With BEEF-vdW, we obtain for ordered SrHf₀.₅Zr₀.₅P₂ (No. 10) a calculated band gap of 0.00 eV.